Computed values

At the r2SCAN+SOC level, MnB4 (Pnnm) shows an electronic DOS in a window of about ±0.4 eV centered on the Fermi energy of 0.134 states/eV per atom, a maximum atom-resolved spin moment of 0.730 Bohr magnetons and a largest single-atom μ_orb (magnitude) of 0.000 Bohr magnetons.
At the BEEF-vdW level, the (010) surface of Nb2VSe4 (C2/m) (8.6 Å film) (remark: not the ground state) shows an electronic DOS in a window of about ±0.2 eV centered on the Fermi energy of 0.517 states/eV per atom, a spin polarisation of the electronic states near the Fermi level of 40.12 % and a maximum atom-resolved spin moment of 2.313 Bohr magnetons.